{"formula": "HgTb4S2", "sg": "R-3m, rhombohedral", "xc": "DFT-r2SCAN", "density [g cm⁻³]": 8.48, "energy relative to competing phases [meV per atom]": 97, "electronic DOS g(EF) [per eV per atom]": 0.47}
{"formula": "In3ScS6", "sg": "I41/amd, tetragonal", "xc": "DFT-r2SCAN", "density [g cm⁻³]": 4.07, "energy relative to competing phases [meV per atom]": 24, "cohesive energy Ec [eV atom⁻¹]": 4.00}
{"formula": "Sn2Te3", "sg": "Pnma", "xc": "DFT-r2SCAN", "density [g cm⁻³]": 6.02, "energy relative to competing phases [meV per atom]": 36, "cohesive energy Ec [eV atom⁻¹]": 2.83, "electronic DOS g(EF) [per eV per atom]": 0.10}
{"formula": "HgAg2GeTe4", "sg": "I-4, tetragonal", "xc": "DFT-r2SCAN", "density [g cm⁻³]": 6.42, "energy relative to competing phases [meV per atom]": -10, "cohesive energy Ec [eV atom⁻¹]": 2.52}
{"formula": "ZnBa2O3", "sg": "Pnma, orthorhombic", "xc": "DFT-r2SCAN", "density [g cm⁻³]": 6.26, "energy relative to competing phases [meV per atom]": 26, "cohesive energy Ec [eV atom⁻¹]": 4.77}
{"formula": "Sn3Ce", "sg": "Pm-3m, cubic", "xc": "r2SCAN+rVV10", "density [g cm⁻³]": 7.97, "energy relative to competing phases [meV per atom]": -20, "cohesive energy Ec [eV atom⁻¹]": 4.26, "electronic DOS g(EF) [per eV per atom]": 0.65}
{"formula": "YCI", "sg": "C2/m, monoclinic", "xc": "r2SCAN+D4", "density [g cm⁻³]": 5.07, "energy relative to competing phases [meV per atom]": -13, "electronic DOS g(EF) [per eV per atom]": 0.34}
{"formula": "CoHg8Ag8Sb7Se16", "sg": "P1, triclinic", "xc": "r2SCAN+rVV10", "density [g cm⁻³]": 7.76, "energy relative to competing phases [meV per atom]": 74, "cohesive energy Ec [eV atom⁻¹]": 2.61, "electronic DOS g(EF) [per eV per atom]": 0.20}
{"formula": "Zn2FeP2O8", "sg": "P-3, trigonal", "xc": "r2SCAN+U", "density [g cm⁻³]": 3.97, "energy relative to competing phases [meV per atom]": 5}
{"formula": "ZrNbTe4", "sg": "C2/m", "xc": "DFT-r2SCAN", "density [g cm⁻³]": 6.35, "energy relative to competing phases [meV per atom]": 50, "cohesive energy Ec [eV atom⁻¹]": 4.29, "electronic DOS g(EF) [per eV per atom]": 0.49}
{"formula": "GaZn2CuS4", "sg": "I-4, tetragonal", "xc": "DFT-r2SCAN", "density [g cm⁻³]": 4.27, "energy relative to competing phases [meV per atom]": 5, "cohesive energy Ec [eV atom⁻¹]": 3.53}
{"formula": "PdCu23O24", "sg": "P-1, triclinic", "xc": "r2SCAN+U", "density [g cm⁻³]": 6.22, "energy relative to competing phases [meV per atom]": 4}
{"formula": "AlMo4V5", "sg": "P4/mmm, tetragonal", "xc": "DFT-r2SCAN", "density [g cm⁻³]": 7.69, "energy relative to competing phases [meV per atom]": 33, "cohesive energy Ec [eV atom⁻¹]": 5.11, "electronic DOS g(EF) [per eV per atom]": 0.54}
{"formula": "In2Y4O", "sg": "I4/mmm, tetragonal", "xc": "DFT-r2SCAN", "density [g cm⁻³]": 5.66, "energy relative to competing phases [meV per atom]": 49, "cohesive energy Ec [eV atom⁻¹]": 4.74, "electronic DOS g(EF) [per eV per atom]": 0.17}
{"formula": "NiZrB2O6", "sg": "R-3, rhombohedral", "xc": "r2SCAN+U", "density [g cm⁻³]": 4.55, "energy relative to competing phases [meV per atom]": 13}
{"formula": "IrHf2", "sg": "Pnma, orthorhombic", "xc": "DFT-r2SCAN", "density [g cm⁻³]": 15.27, "cohesive energy Ec [eV atom⁻¹]": 7.43, "electronic DOS g(EF) [per eV per atom]": 0.626}